Simulation summary

Within PET-OMat-S (machine-learned potential), AlCuPt in Imm2 is found to have a bulk modulus B_0 of 164 GPa. F6NiSn2 in P-3 was studied in BEEF-vdW, where its net magnetic moment μ equals 0.2 μB per atom. Within MACE-MPA-0 (machine-learned potential), NTaV2 in C2/m is found to have a polycrystalline shear modulus in the Voigt-Reuss-Hill approximation of 74.83 GPa, a Young's modulus E in the Hill approximation of 197.7 GPa, a ν (Hill average) of 0.321, a polycrystalline longitudinal sound velocity of 5.323 km s⁻¹, a transverse acoustic velocity v_T in polycrystalline form of 2.735 km s⁻¹ and a Debye temperature from elastic constants of 394.9 K. Within r²SCAN+rVV10, CoNiAl2 in P4/mmm is found to have a mean atomic volume of 11 Å³/atom.